| Compound | Symmetry | Theory | Mean interband ε2 from 800 to 2500 nm |
|---|---|---|---|
| Ca3Pt3Ga8 | Immm | r2SCAN meta-GGA | 28 |
| CaY2Al6 | P6/mmm | r2SCAN meta-GGA | 23 |
| Ag2TeSe2 | C2/m | r2SCAN+rVV10 | 11 |
| CeCuGe | P63/mmc | r2SCAN meta-GGA | 22 |
| ReGe2 | C2/m | r2SCAN meta-GGA | 17 |
| ordered Hf0.5Zr2.5Ru2 | P4/mmm | r2SCAN meta-GGA | 41 |
| La2Ga3Al | Fmmm | r2SCAN meta-GGA | 16 |
| Mg3Ni2Pd | P4/mmm | r2SCAN meta-GGA | 26 |
| CuGe2Te4 | P-42m | r2SCAN+rVV10 | 5.2 |
| ScRuSn4 | I4/mcm | r2SCAN meta-GGA | 35 |
| ZrRuPt2 | P4/mmm | r2SCAN meta-GGA | 36 |
| TaV3C | Pnma | r2SCAN meta-GGA | 43 |
| Zr2TiAl3 | P63/mmc | r2SCAN meta-GGA | 39 |
| Cs3Ag2I7 | I4/mmm | r2SCAN+rVV10 | 5.6 |
| Zr3As2P | P-3m1 | r2SCAN meta-GGA | 24 |
| NbMoGaC | P63mc | r2SCAN meta-GGA | 33 |
| Pt9Ga2Sb | P4/mmm | r2SCAN meta-GGA | 23 |
| Ti2TaIr3 | Pmma | r2SCAN meta-GGA | 36 |
| SrIr4Ge6 | I-42m | r2SCAN meta-GGA | 9.4 |
| La2Pd6Zn | P-3m1 | r2SCAN meta-GGA | 18 |
| ScCoIn5 | P4/mmm | r2SCAN meta-GGA | 29 |
| BaCaCuGeSi2 | Fmmm | r2SCAN meta-GGA | 12 |
| Mg2Pd4Pt3 | C2/m | r2SCAN meta-GGA | 47 |
| Y2IrCuC | P4/mmm | r2SCAN meta-GGA | 23 |
| VRh4Zn2Ga | P4/mmm | r2SCAN meta-GGA | 27 |
| HfRhGe2 | Pbam | r2SCAN meta-GGA | 36 |
| Y4CoIn3 | P4/mmm | r2SCAN meta-GGA | 27 |
| MgPd2Cu2 | C2/m | r2SCAN meta-GGA | 20 |
| Pt3Cu4Au | I4/mmm | r2SCAN meta-GGA | 38 |
| Sc2Pd9Pt | P4/mmm | r2SCAN meta-GGA | 47 |
| Ba2PdGe | Amm2 | r2SCAN meta-GGA | 14 |
| Ba2Au2P | C2/m | r2SCAN+rVV10 | 9.7 |